First-principles data

According to optB88-vdW//rev-vdW-DF2, an adsorbed 1,5-COD layer on Rh(100) (1.16 nm² cell, cod: 1,5-cyclooctadiene) (remark: not checked against measurements) has an average chemisorption or physisorption energy per adsorbate at 0.9 per nm², negative if bound of -2.28 eV, an average chemisorption or physisorption energy per adsorbate at 1.7 per nm², negative if bound of -2.27 eV and an average chemisorption or physisorption energy per adsorbate at 3.4 per nm², negative if bound of -1.92 eV.

According to RPBE//rev-vdW-DF2, an adsorbed 1,5-COD layer on Ir(100) (1.86 nm² cell, cod: 1,5-cyclooctadiene) (remark: not checked against measurements; at best metastable in rev-vdW-DF2) has an average chemisorption or physisorption energy per adsorbate at 2.1 per nm², negative if bound of -0.34 eV.

At the optB88-vdW//rev-vdW-DF2 level, a layer of adsorbed AlF on Al-terminated D0₂₃-ZrAl3(110) (simulation cell of 1.47 nm² in the surface plane) (remark: not checked against measurements) shows an average chemisorption or physisorption energy per adsorbate at 0.7 per nm², negative if bound of -1.54 eV, an average chemisorption or physisorption energy per adsorbate at 10.2 per nm², negative if bound of -1.88 eV, an average chemisorption or physisorption energy per adsorbate at 12.2 per nm², negative if bound of -1.77 eV, an average chemisorption or physisorption energy per adsorbate at 12.9 per nm², negative if bound of -1.75 eV and an average chemisorption or physisorption energy per adsorbate at 13.6 per nm², negative if bound of -1.71 eV.

At the rev-vdW-DF2 level, Al-terminated Ni2Al3(10-11) with an adlayer of CO (simulation cell of 1.21 nm² in the surface plane) (remark: not checked against measurements; lies above a mixture of thinner and denser layers in rev-vdW-DF2) shows an average chemisorption or physisorption energy per adsorbate at 8.3 per nm², negative if bound of -0.88 eV.

At the optB88-vdW//rev-vdW-DF2 level, CO adlayer on the Si/Ti-terminated Ti5Si3(0001) surface (simulation cell of 1.44 nm² in the surface plane) (remark: not checked against measurements; the program warned about an electronic state) shows an average chemisorption or physisorption energy per adsorbate at 0.7 per nm², negative if bound of -2.53 eV.